First-principles data

Crystal, Space group, System, Functional, Remark, Total magnetic moment per cell [Bohr magnetons]
orthorhombic UBaSi₂O₈, "Cmcm, no. 63", "Oᵢ⁰, cell size N_atoms = 24", GGA-PBEsol, doubtful, 2